Simulation summary

| Formula | Space group | System | Method | Remark | Electron band mass [mₑ] |
|---|---|---|---|---|---|
| MoO3-II | P21/m | sheet, 1 layer | vdW-DF-cx | - | 0.57 |
| 2H-molybdenum(IV) telluride | - | isolated sheet, 1-layer-thick film | GLLB-SC | - | 0.51 |
| Hf2ZrS2Se4 | Cm | - | rVV10 | doubtful | 0.55 |
| Pb6SeTe5 | P-3m1 | - | r²SCAN | doubtful | 0.18 |
| ZnMgGe2O6 | C2/c | - | r²SCAN | - | 0.33 |
| K4Br3Cl | Im-3m | - | GGA-PBE | - | 0.36 |
| AlIn4AsP3Sb | P1 | - | GGA-PBEsol | - | 0.05 |
| BAs (boron monoarsenide) | P3m1 | isolated sheet, 3 layers thick | PW91 | - | 0.28 |
| InScY2F12 | I-42m | - | GGA-PBEsol | - | 0.96 |
| SnSiO4 | C2221 | - | GGA-PBEsol | - | 0.55 |
| Ga3Te2S | C2/m | - | PBE+D3(BJ) | - | 0.26 |
| Al3GaSbAs3 | Pm | - | WC | doubtful: the gap is so narrow that the bands may be inverted | 0.07 |